Calculated properties

crystal & symmetry & functional & remark & result \\
\hline
MgZrN$_{2}$ & R$\bar{3}$m & r2SCAN + SOC & - & σ$_{aa}$/τ at zero doping and T = 900 K 0.0025 ×10¹⁸ per Ω m s; σ$_{cc}$/τ at zero doping and T = 900 K 0.0025 ×10¹⁸ per Ω m s \\
BaNb$_{2}$O$_{6}$ (barium metaniobate) & P$\bar{3}$1m & r²SCAN & has imaginary modes; without LO-TO splitting & top zone-centre optical mode 751 1/cm \\